| Compound | Space group | Case | Functional | Remark | Result |
|---|---|---|---|---|---|
| cobalt aluminide | Pm-3m | freestanding nanowire (growth direction [110], diameter 1.91 nm), 102-atom Al51Co51 repeat unit, axial transport at 300 K | RPBE on rescaled PBEsol geometries | not checked against measurements; the k-mesh may miscount a channel | ballistic conductance (Fermi level shifted by -0.2 eV) 13.4 G₀; ballistic conductance (Fermi level shifted by -0.1 eV) 13.0 G₀; ballistic conductance (Fermi level shifted by +0.1 eV) 11.9 G₀; ballistic conductance (Fermi level shifted by +0.2 eV) 12.6 G₀ |
| CH3CH(CH3)OH* → CH3C(CH3)OH* + H* on Ru(0001) precovered with 9.8 CO/nm² | - | cell cross-section 1.02 nm^2 | rev-vdW-DF2 | this method missed its lab check on clean surfaces' barriers; the barrier may be too high, as the path starts above the reactants' lowest state; the barrier may be too low, as DFT didn't follow the whole path | activation barrier from the adsorbed reactant 1.12 eV |
| Mo diffusion in bulk Ir | - | - | RPBE | the same calculation in r2SCAN missed its lab check | migration barrier of the pair of substitutional Mo and a vacancy on Ir sites 2.87 eV |
| an O vacancy with added N near the interface of La-doped HfO2/SiO2 on Si(001) | - | 0.2 Å into the amorphous HfO2 from interface 2, the first interface of SiO2 with HfO2 | r2SCAN | one site in one model; includes a wider rearrangement of the stack; a lower structure may be missing; not checked against measurements | passivation reaction energy (negative if exothermic) exchanging atoms with N2 molecules (Fermi level at mid-gap of Si) 0.30 eV; passivation reaction energy (negative if exothermic) from NH3, releasing 3/2 H2 (Fermi level at mid-gap of Si) 1.29 eV |
| P substituted at the Ru position in non-crystalline Ru80P20 | - | averaged over sites | r2SCAN | this method missed its lab check; a learned potential made the glass; some hops differ from the host atom's; sites were chosen for an easy hop of the host's atom | activation energy of the vacancy hop relative to Ru's own (barrier difference less binding) -0.22 eV |
| the reaction N2O* → N2* + O* on Rh(111) precovered with 3.0 CH2CHCH2 per nm² | - | 1.01 nm² cell | harmonic transition-state theory on r2SCAN+rVV10//rev-vdW-DF2 | the same calculation in rev-vdW-DF2 missed its lab check on clean surfaces' barriers; no saddle was found on the path; the slab's lower magnetic state isn't used | log10 of the backward rate constant in s⁻¹ (300 °C, per site at unit coverages) -9.0; log10 of the reaction probability per collision from the gas (300 °C, if the layer doesn't block it) 0.0 |
| molybdenum disilicide | I4/mmm | Bi atom occupying a Si lattice site (Bi(Si)) | optB86b-vdW on r2SCAN geometries | not checked against measurements; may not be converged with the cell's size | solution energy (against bulk Bi and bulk Si) 3.78 eV |
| interstitial Zr in amorphous W4N | - | relaxation started from the biggest holes in the network, averaged over sites | PBEsol on r2SCAN geometries | not checked against measurements; a learned potential made the glass; the glass settled further at some sites | solution energy (against bulk Zr) 0.02 eV |
| a 5-atom Bi cluster on bare GaAs(110) | - | unreacted with the surface | r2SCAN+rVV10 | this method missed its lab check; the flat form isn't level | energy of the heaped or upright form less the flat-lying form -0.07 eV |
| a-In-Zn-O (cation ratio In:Zn = 1:2) | - | In atom (bonded to 6 O; to 5 O without the defect; 2.52 Å from the defect) at interstitial H (charge -1; as a hydroxyl; nearest metals Zn at 2.2 Å, In at 2.5 Å, Zn at 2.5 Å, Zn at 2.6 Å and Zn at 2.7 Å) | HSE06 on r2SCAN geometries | such values missed their lab check, which had only other elements; a learned potential made the glass; it may ionize in a larger cell; metals trap two of the electrons, and in HSE06 such forms are almost never as stable as charge +1; includes a lasting rearrangement of the glass | quadrupole coupling C_Q of ¹¹⁵In -160 MHz |
| paraguanajuatite (bismuth(III) selenide) | - | Zr atom occupying a Bi lattice site (Zr(Bi)) | HSE06 | - | distance from the Zr atom to its nearest neighbour, Se (charge +1) 2.68 Å; displacement of the Zr atom from the lattice site (charge +1) 0.18 Å |
| the product complex of the gas-phase protolysis Ru(MeCp)2 + HCl → Ru(MeCp)Cl + MeCpH | - | singlet; MeCpH: 1-methylcyclopentadiene | PW6B95-D3(BJ)//ωB97X-D3(BJ) | not checked against measurements | enthalpy at 298 K relative to the separated reactants 44.9 kJ/mol |
| Ge(110), with one H on each top Ge atom | - | etch step (*Ge)(*GeH)Ge(OH)2 + H2O(g) + H2O(g) → (*Ge)Ge(OH)3 + *GeH2 + H2O(g) (H2O breaking the Ge-Ge chain bond, with a second H2O as the proton's relay; once the site has reacted with 1 H2O), 1.36 nm² cell | r2SCAN+rVV10 | - | zero-point correction to the co-adsorption energy of both molecules before reaction 0.20 eV; zero-point correction to the reaction energy (from the separated reactants to the separated products) 0.00 eV |
| Si(001)–Si4O5N2 interface | - | Si atom (bonded to 1 O at 1.68 Å and 3 Si at 2.33 to 2.44 Å; bonded to the added O; 0.9 Å into the Si from the interface) at a Si dangling bond (backed by three Si, a model of the Pb1 centre) with added O (charge +1; 0.5 Å into the Si from the interface) in a stack | HSE06 ΔSCF | atoms' shifts narrowly missed their lab check; one small model of the interface; the frozen core made Si's shifts 12% too large in test molecules | core-level Si 2p binding-energy shift (relative to the mean line inside the Si without the defect) 1.50 eV |
| (001) CuCl2 surface | - | reaction Cu* + Cl* + H(Me2amd)(g) → Cu(Me2amd)* + HCl(g) (Me2amd = N,N'-dimethylacetamidinate) at a top Cu atom (originally bonded to 4 Cl), 1.67 nm^2 surface supercell | RPBE//r2SCAN+rVV10 | not checked against measurements; a ligand is more a radical than an anion; a lower magnetic state may exist; its electronic state is in doubt | reaction energy of the ligand's uptake 1.69 eV |
| α-cristobalite SiO2(101) at a surface chlorine coverage of 4.9 nm⁻² | - | surface Si atom (bonded to 3 O, and to C of the adsorbate; 2.3 Å below the adsorbate-free surface's top heavy atom) beside reacted AlMe2Cl (split into CH3AlCl2 (with Cl from the slab, on Cl) and CH3 (on Si)), surface coverage 0.61 nm⁻² | r2SCAN+rVV10 | other products may be lower | shortest bond length Si-O 1.63 Å; longest bond length Si-O 1.64 Å; bond length Si-C (to the adsorbate) 1.83 Å |
| one He atom on free-standing graphene with a divacancy rebuilt as three pentagons and three heptagons | - | at the transition state for passing through | r2SCAN+rVV10 | - | distance from the sheet's mid-plane 0.00 Å; lateral distance from the defect's centre 1.81 Å; Bader charge of He -0.07 e; shortest distance from the guest He to the sheet's C 1.66 Å; widening of the opening (mean in-plane move of the nearest atoms away from the guest) 0.07 Å; largest displacement of an atom of the sheet 0.10 Å |
| clean amorphous Al2O3 surface | - | surface Al atom (bonded to 3 O, and to Cl of the adsorbate; 0.5 Å below the adsorbate-free surface's top heavy atom) beside intact adsorbed AlCl3, surface coverage 0.90 nm⁻² | PBEsol ΔSCF on r2SCAN+rVV10 geometries | its lab check passed, but had no case like this; one small patch, and a learned potential made the glass; partly dissociated, with a bond stretched by over 18%; a bond of the surface opens | core-level Al 2p3/2 binding-energy shift (relative to the substrate's own line) 0.75 eV |
| Si(100)-(2×1) with the dangling bond of every dimer atom saturated by one F | - | surface Si atom (bonded to 3 Si, and to N of the adsorbate; 1.4 Å below the adsorbate-free surface's top heavy atom) beside reacted HfCp(NMe2)3 (split into C9H17FHfN2 (with F from the slab, with no bond to the surface) and C2H6N (on Si)), surface coverage 0.85 nm⁻² | PBEsol ΔSCF on r2SCAN+rVV10 geometries | its lab check passed, but had no case like this; other products may be lower; less sure, as electrons probably drifted into a level that the hole pulls down | core-level Si 2p3/2 binding energy (from the vacuum level of the adsorbate-free surface, calibrated to one measured line) 106.05 eV; core-level Si 2p3/2 binding-energy shift (relative to the substrate's own line) 0.41 eV |
| c-boron arsenide | - | Na atom occupying a B lattice site (Na(B)), defect charge -2, off-center Na resembling an interstitial next to a vacancy, scattering by free carriers excluded, 1e20 defects per cm³ | PBEsol (partly with r2SCAN force constants) + T-matrix and Boltzmann transport | the same calculation in r2SCAN missed its lab check on dopants that give free carriers; from a small supercell, whose images affect the defect strongly; rough, as a distortion around the defect is nearly unstable | lattice thermal conductivity at 300 K (free paths limited by boundaries to 20 nm) 14.7 W/(m K); lattice thermal conductivity at 300 K (free paths limited by boundaries to 100 nm) 29.8 W/(m K); lattice thermal conductivity at 300 K (free paths limited by boundaries to 1000 nm) 45.2 W/(m K) |
| wurtzite AlN | P63mc | Y on Al's site next to interstitial H, charge +1, atom: Y with 5 N at 2.15 to 2.88 Å, part of the defect | r2SCAN | - | Bader charge of Y (ground state) 1.98 e |
| 4H-SiC(0001) surface with 1 ML OH (one per outermost Si atom) | - | ordered monolayer of the silanetriol C12H12O3Si (O-H* + R-Si(OH)3 → O-Si(OH)2R* + H2O, R = biphenyl-4-yl), 4.88 molecules/nm², 2 per cell | BEEF-vdW on rev-vdW-DF2 geometries | this kind of calculation missed its lab check; on the hexagonally stacked one of this polytype's two terraces; such changes were mostly too negative; the silanes aren't cross-linked; the uncoated slab has two close forms, which differ in work function; a packing that reacted further is lower, so the layer may not last | change in work function on coating (the step in the vacuum level, with no band bending) -0.58 eV |
| tantalum diboride | P6/mmm | Re atom occupying a Ta lattice site (Re(Ta)) | r2SCAN | - | Bader charge of Re 0.39 e; magnetic moment of Re 0 μB; relaxation volume 0.8 Å³; shortest Re-B distance 2.21 Å |
| Mo(CH2CHCH2)4* → Mo(CH2CHCH2)3(CH2CHCH)* + H* on Mo(110) precovered with 9.1 CO/nm² | - | cell cross-section 1.75 nm^2 | optB88-vdW//rev-vdW-DF2 | the same calculation in rev-vdW-DF2 missed its lab check on clean surfaces' barriers; a lower path may have been missed | energy of the transition state relative to the gas-phase reactant -0.39 eV |